First-principles data

Formula	Space group	Functional	Magnetic moment [μB/atom]
triclinic Cs4Ag2VPS8	#1	DFT (r2SCAN)	0.00